| Crystal | Case | Functional | Remark | Result |
|---|---|---|---|---|
| loss of one H atom from adsorbed CH2C(O)CHC(CH)O to the Rh(211) surface, leaving CH2C(O)CHC(C)O* and H* | - | optB88-vdW//rev-vdW-DF2 | not checked against measurements | reaction energy relative to isolated adsorbed species, without coadsorbate interactions -0.18 eV |
| the reaction cyclo[CCHCHCHCH]* → CHCHCHCHC* on Ru/Si-terminated CsCl-type RuSi(110) | - | r2SCAN+rVV10//rev-vdW-DF2 | not checked against measurements; the surface itself rearranges | reaction energy relative to isolated adsorbed species, without coadsorbate interactions 0.17 eV |
| amorphous Ta2O5 with 4.7 OH per nm² | reaction O-H* + RuCp2 → O-Ru(C5H5)* + CpH (RuCp2 = bis(cyclopentadienyl)ruthenium), 1.27 nm² cell | r2SCAN+rVV10 | not checked against measurements; one patch of a glass that a learned potential made; the slab has a lower form | reaction energy with the products still adsorbed, referenced to the separated reactants -0.19 eV; net reaction energy with reactants and products at infinite separation 1.22 eV; desorption energy E_des of the gas-phase product 1.42 eV |
| elementary step CHC* + * → CH* + C* on Ir(111) | - | rev-vdW-DF2 | not checked against measurements | reaction energy relative to isolated adsorbed species, without coadsorbate interactions -0.72 eV |
| F-covered Mo(110) (8.0 F atoms per nm² on the terrace) | etch step *MoOF + *F → MoOF2(g) (the Mo is an adatom, and takes F from the terrace), 1.12 nm² cell | rev-vdW-DF2//r2SCAN+rVV10 | not checked against measurements | E_rxn to the adsorbed product (lowest-energy configuration found) 0.30 eV |
| clean (10-10) face of AlN | reaction Ga (adatom) + Al (top layer) → Ga (top layer) + Al (adatom) (an adatom's exchange into the top layer), 1.23 nm² cell | HSE06-D3(BJ)//r2SCAN+rVV10 | not checked against measurements | energy of the products relative to the reactants 1.79 eV; ΔE_r to the product at the lowest-energy site found 1.55 eV |
| scission of surface-bound CH2C into surface-bound CH2 and a carbon adatom on the Si termination of Mo3Si(110) | - | r2SCAN+rVV10//rev-vdW-DF2 | not checked against measurements | reaction energy relative to isolated adsorbed species, without coadsorbate interactions 1.16 eV |
| the reaction CH3CH(CH3)NH2* → CH3CH(CH3)NH* + H* on Al-terminated θ-CuAl2(001) | - | rev-vdW-DF2 | not checked against measurements | reaction energy relative to isolated adsorbed species, without coadsorbate interactions -0.38 eV |
| Si(111) whose top-layer Si atoms each carry one H | etch step (*Si)GeH(OH)2 → *SiH + Ge(OH)2(g) (Ge(OH)2 leaving), 1.15 nm² cell | rev-vdW-DF2//r2SCAN+rVV10 | r2SCAN+rVV10 missed its lab check on desorption | ΔE_rxn including desorption of the products 0.46 eV; desorption energy of the product molecule 0.18 eV |
| clean α-Al2O3(0001) | etch step *Al + *OH + HF(g) → *Al-F + H2O(g) (HF turning OH into H2O; once the site has reacted with 1 HF), 1.37 nm² cell | rev-vdW-DF2//r2SCAN+rVV10 | not checked against measurements; a surface atom is also pulled from its site | reaction energy ΔE = E(separated products) − E(separated reactants) 1.52 eV; ΔE from separated reactants to adsorbed products, prior to desorption 0.29 eV |
| amorphous WO3 surface bearing 4.1 OH groups per square nanometer, a model of the native oxide on W metal | reaction [C4H12NSi]H* + HfCl4 → [C4H12NSi]HfCl3* + HCl at a full inhibitor layer of bis(dimethylamino)dimethylsilane (bound by SiMe2(NMe2)2 + 2 H* → SiC4H13N* + C2H7N; 2.0 per nm²), 1.46 nm² cell | rev-vdW-DF2//r2SCAN+rVV10 | not checked against measurements; a product has no bond to the surface, and might desorb; one patch of a glass that a learned potential made; other bonds change too; the reference layer relaxed to a lower form | net reaction energy with reactants and products at infinite separation 0.41 eV |
| surface reaction cyclo[C(CH(CH2)2)CCHC(CH3)(O)CCH](a) → cyclo[C(CH(CH)(CH2))CCHC(CH3)(O)CCH](a) + H(a) on the Ru(10-15) facet | - | optB88-vdW//rev-vdW-DF2 | not checked against measurements | reaction energy relative to isolated adsorbed species, without coadsorbate interactions -0.37 eV |